DFT results

an O vacancy near the interface of amorphous SiO2 on amorphous InGaZnO4 (model 2), 3.4 Å into the amorphous InGaZnO4 from interface 2, at a site bonded to 1 Ga + 1 In + 1 Zn; TASK (remark: one site in one model; a metastable level in HSE06; the glass itself may hold the carrier; includes a wider rearrangement of the stack; a lower structure may be missing; the same calculation in HSE06 missed its lab check); (+2/+1) charge transition level above the VBM of amorphous InGaZnO4: 1.49 eV